First-principles data

Within r²SCAN, TiTaNbC3 (space group I4mm) (-0.5% uniaxial strain along [110]) is found to have a mean transverse strain of 0.080 %.

Within LDA, HfNbSn2Te8 (space group Cm) is found to have a density of states within about 0.4 eV of the Fermi level of 0.505 states/eV per atom.

Within PBE, GdNiSb (space group F-43m) is found to have a largest spin moment on one atom of 6.803 μB.

ZrSnO4 (space group Cmmm) was studied in HSE06, where its computed smallest direct gap equals 3.849 eV.